Computed values

r2SCAN+D3(BJ) predicts that InAl3N2As2 [Cm] has a density of states within about 0.2 eV of the Fermi level of 0.085 states/eV per atom. HSEsol gives Ca3ZnAl3Ga2 [P-62m] (same cell size and shape as Ca3ZnAl3Sn2) a density of states within about 0.2 eV of the Fermi level of 0.383 states/eV per atom. DFT-PBEsol gives BaHg [Pm-3m] a density of states within about 0.2 eV of the Fermi level of 0.682 states/eV per atom, a mean Fermi velocity of 6.854 10⁵ m/s, a shear modulus (Hill average) of 16.92 GPa, a Young's modulus (Hill average) of 42.58 GPa, an elastic constant C11 of 47.99 GPa and an elastic constant C12 of 20.07 GPa. r2SCAN+rVV10 gives TaMoS3Te [P3m1] (-2% biaxial strain in the (0001) plane) (remark: doubtful: a missing or small moment may come from starting with too little spin, or none) a density of states within about 0.2 eV of the Fermi level of 0.824 states/eV per atom and a largest spin moment on one atom of 0.000 μB.